[SG4] triclinic Ag3CuNb4O12 (P1) (remark: doubtful): hole effective mass (harmonic mean over directions) = 4.431 m_0
[r²SCAN] Ag2GeS2Se (Cmc21) (remark: doubtful): hole effective mass (harmonic mean over directions) = 0.830 m_0
[GLLB-SC] BaSrSbI (R3m): hole effective mass (harmonic mean over directions) = 0.752 m_0
[GGA-PBEsol] orthorhombic ordered Ba0.25Sr0.75O2 (Fmmm) (remark: doubtful): hole effective mass (harmonic mean over directions) = 1.661 m_0
[r²SCAN] tetragonal O6PtSr2Ti (I4/m) (remark: doubtful): hole effective mass (harmonic mean over directions) = 1.835 m_0
[GGA-PBEsol] orthorhombic BaO6PbTi2 (Pmm2): hole effective mass (harmonic mean over directions) = 0.603 m_0
[r2SCAN+D3(BJ)] monoclinic Bi2Sb4SeTe8 (Cm), 2D sheet, 1 layer thick: hole effective mass (harmonic mean over directions) = 0.582 m_0
[r²SCAN] Y3In3SeS5 (Cm) (remark: doubtful: this method may have relaxed the cell to another structure than the given one): hole effective mass (harmonic mean over directions) = 0.614 m_0, Hill shear modulus = 13.51 GPa, polycrystalline Young's modulus (Hill) = 33.32 GPa, ΔE_mix vs. R3m YInSe2 and R3m YInS2 = -6.390 meV/atom